Calculated properties

Calculations on the aqueous-phase H⁺ dissociation step from HS₂O₃⁻ to S₂O₃²⁻ (ligand, in any protonation state: thiosulfate) with ωB97M-V/SMD//B3LYP-D4 with 12 explicit outer waters (remark: the method's mean absolute error on like measurements is 1.1 log units; a structure keeps a stray imaginary mode) yield a negative base-10 logarithm of the acid dissociation constant at 25 °C of 1.3 and a standard Gibbs energy of reaction (ΔrG°) at 25 °C of 7.7 kJ mol⁻¹.
With rev-vdW-DF2, we obtain for the reaction Ti(N(CH3)2)2(NH2)(Cp)* + H* → Ti(N(CH3)2)(NH2)(Cp)* + HN(CH3)2* on N/Ti-terminated TiN(100) (remark: this method missed its lab check) an activation barrier with respect to the separately adsorbed reactants of 1.03 eV.
Calculations on the ligand transfer F* + TiCl4 → Cl* + TiFCl3, which hands Cl to a top Al atom (originally bonded to 3 O and 3 F) on fluorinated α-phase Al₂O₃(0001) with 15.3 F per square nanometre (1.37 nm² cell) with rev-vdW-DF2//r2SCAN+rVV10 (remark: r2SCAN+rVV10 missed its lab check on barriers; a surface atom is also pulled from its site; the product has a lower form) yield a maximum energy climb along the path through desorption, from any state to a later one of 2.83 eV.
With RPBE on r2SCAN geometries, we obtain for vacancy-mediated Co diffusion in divanadium nitride (V₂N) [P3̄1m] (on V's site, paired with a vacancy of V) a m_Co at the TS of 0.24 Bohr magnetons.
With CCSD(T)//ωB97X-D3(BJ), we obtain for the gas-phase dissociative electron attachment e⁻ + SiMe(vinyl) → Si(vinyl)⁻ + CH3 (remark: not checked against measurements) a thermochemical threshold Eth(0 K) of 2.04 eV.
Calculations on the adsorbed product of the step MoO2Cl2 → MoO2Cl* + Cl* on bare W(110) (coverage 0.88 per nm²) with r2SCAN on r2SCAN+rVV10 geometries (remark: the product may have lower forms) yield a WF after adsorption of 5.21 eV.
With ωB97M-V/SMD//B3LYP-D4, we obtain for the aqueous cleavage of the Si-O bond of Si(OH)2-O in the ring Si(OH)2O(Si(OH)2O)2 (a cluster model of strained SiO2) by water (3 further explicit waters, in pure water, associative path) (remark: this method missed its lab check) a ΔE_elec of the reactant complex vs. separated reactants of -71.0 kJ mol⁻¹, a ΔE_elec of TS1 (Si–O formation, 2 H transfers) vs. separated reactants of 4.2 kJ mol⁻¹, an electronic energy of the adduct intermediate relative to the separated reactants of -0.9 kJ mol⁻¹, a ΔE(TS2, Si–O cleavage + H transfer) vs. separated reactants of 18.5 kJ mol⁻¹ and an electronic energy of the post-reactive complex measured from the reactants at infinite separation of -53.8 kJ mol⁻¹.
Calculations on the reaction Ru(tmm)(CO)3 → Ru(tmm)(CO)2* + CO (Ru(tmm)(CO)3 = tricarbonyl(trimethylenemethane)ruthenium) at a full inhibitor layer of benzenethiol (bound by PhSH + NH2* → C6H5S* + NH3; 3.4 per nm²), less one molecule per cell, on amorphous Si3N4 with 4.3 NH2 and 4.3 NH per nm² (1.16 nm² cell) with ωB97M-V//r2SCAN+rVV10 (remark: not checked against measurements; an unconfirmed saddle; its edge-sharing tetrahedra may be unusually reactive; one patch of a glass that a learned potential made; the slab has a lower form) yield a transition-state level, with the zero of energy at the separated reactants of 1.70 eV, a surface reaction barrier starting from the adsorbed state of 2.31 eV and an inhibitor-induced shift in transition-state energy (inhibited minus uninhibited surface, each at its best site) of 0.85 eV.